Calculated properties

We ran ωB97M-V/SMD//B3LYP-D4 on the aqueous hydrolysis of the Si-N bond of Si(NHSiH$_{3}$)$_{2}$(OH)-NHSiH$_{3}$ (Si3N4 cluster model) assisted by ethylenediamine (EDA) (3 added explicit waters, c(etchant) = 1 mol/L, along the associative path) (remark: this method missed its lab check; ωB97M-V's Si-N barriers are far below those from measured etch rates) and found that its Gibbs energy barrier at 25 °C (largest rise from the reactants or any minimum reached first) is 63.4 kJ/mol, its log10 of the Eyring rate per bond in s⁻¹ (25 °C, 1 mol/L of etchant) is 1.7 and its log10 of the second-order Eyring rate constant per bond in L mol⁻¹ s⁻¹ (25 °C, dilute limit) is 1.7.